Q: What does DFT (LDA) give for ZrF in P42/mmc?
A: The density of states within about 0.4 eV of the Fermi level is 0.771 states/eV per atom.

Q: What does MS1 give for tetragonal Ag2GeLaSn in I4mm?
A: The density of states within about 0.4 eV of the Fermi level is 0.265 states/eV per atom.

Task: estimate the DFT (LDA) result for tetragonal Ag2Al2La in P4/nmm.
Answer: density of states within about 0.4 eV of the Fermi level 0.637 states/eV per atom

Q: What does DFT-HSE06 give for a neutral Ag_Al center in cubic AgAlAuY in F-43m (calculated in a cell of 32 atoms)?
A: The density of states within about 0.4 eV of the Fermi level is 0.336 states/eV per atom.

Q: What does MS0 give for a neutral Sc_Pd center in rhombohedral Au2GaPdSc4 in R-3m (calculated in a cell of 32 atoms)?
A: The density of states within about 0.4 eV of the Fermi level is 0.733 states/eV per atom.

Task: estimate the SCAN+rVV10 result for a Bi_In center in CsCl-type InRh (1 of 16 replaced).
Answer: density of states within about 0.4 eV of the Fermi level 0.574 states/eV per atom

Q: What does DFT-HSE06 give for a neutral Ta_Co center (next to 8 Co, 2 Nb, 1 Ta and 1 W) in orthorhombic Co9NbTaW in Amm2 (calculated in a cell of 24 atoms)?
A: The density of states within about 0.4 eV of the Fermi level is 0.484 states/eV per atom.

Q: What does DFT-HSE06 give for a neutral Na-on-Te antisite in NaZr2AsTe2 in R-3m (24-atom cell)?
A: The density of states within about 0.4 eV of the Fermi level is 0.208 states/eV per atom.

Q: What does r2SCAN+rVV10 give for a neutral S vacancy (next to 2 Mo and 1 V) in V2ReMoS8 in Pmm2 (24-atom cell)?
A: The density of states within about 0.4 eV of the Fermi level is 0.234 states/eV per atom, the spin polarisation near the Fermi level is -14.86 %, the net spin moment of the cell is 1.393 μB and the largest spin moment on one atom is 0.767 μB.

Task: estimate the DFT (LDA) result for a neutral V_Sr center in tetragonal SrY3Zn4 in P4/mmm (calculated in a cell of 32 atoms).
Answer: density of states within about 0.4 eV of the Fermi level 0.847 states/eV per atom

Task: estimate the DFT-r2SCAN result for a neutral Ag vacancy in Nb2MoRu4Ag in P4/mmm (32-atom cell).
Answer: density of states within about 0.4 eV of the Fermi level 0.697 states/eV per atom

Q: What does AM05 give for a Ge_Ni center in CrB-type BNi (1 of 12 replaced)?
A: The density of states within about 0.4 eV of the Fermi level is 0.429 states/eV per atom.

Task: estimate the DFT-PBEsol result for trigonal Cu3O in P-31m.
Answer: density of states within about 0.4 eV of the Fermi level 0.276 states/eV per atom

Task: estimate the HISS result for Sc2HfRh9 in P4/mmm.
Answer: density of states within about 0.4 eV of the Fermi level 0.549 states/eV per atom

Q: What does HISS give for beta-W-type InNb3?
A: The density of states within about 0.4 eV of the Fermi level is 1.028 states/eV per atom.

Q: What does DFT-HSE06 give for an Au_Pd center (site 2 of 2) in orthorhombic Ge2NaPd3 in Imma (1 of 18 replaced)?
A: The density of states within about 0.4 eV of the Fermi level is 0.173 states/eV per atom.

Q: What does DFT-r2SCAN give for a neutral V_Sr center in hexagonal In5Sr in P6/mmm (calculated in a cell of 36 atoms) (remark: doubtful)?
A: The density of states within about 0.4 eV of the Fermi level is 0.463 states/eV per atom.

Task: estimate the BLYP result for tetragonal MoNb3W2 in P4/mmm.
Answer: density of states within about 0.4 eV of the Fermi level 0.692 states/eV per atom

Q: What does HSE12 give for hexagonal AuGaSc in P-6m2?
A: The density of states within about 0.4 eV of the Fermi level is 0.290 states/eV per atom.

Task: estimate the DFT-PBEsol result for a neutral Nb_Ta center in tetragonal ordered Ta0.5Nb0.5Mo3 in P4/mmm (calculated in a cell of 32 atoms).
Answer: density of states within about 0.4 eV of the Fermi level 0.527 states/eV per atom

Task: estimate the r2SCAN+D3(BJ)-ATM result for a Ge_Te center in moncheite (PtTe2) (1 of 18 replaced).
Answer: density of states within about 0.4 eV of the Fermi level 0.318 states/eV per atom

Task: estimate the MS-PBEl result for monoclinic AlCoGaInIr2Ti3 in Pm.
Answer: density of states within about 0.4 eV of the Fermi level 0.480 states/eV per atom, spin polarisation near the Fermi level 9.49 % and largest spin moment on one atom 0.560 μB

Q: What does DFT-PBEsol give for a neutral Pd vacancy (site 3 of 4) in PtPd9Zn2 in P4/mmm (48-atom cell)?
A: The density of states within about 0.4 eV of the Fermi level is 1.101 states/eV per atom.

Task: estimate the DFT-PBEsol result for cubic CoCuInSc in F-43m.
Answer: density of states within about 0.4 eV of the Fermi level 0.745 states/eV per atom, spin polarisation near the Fermi level -9.95 % and largest spin moment on one atom 0.396 μB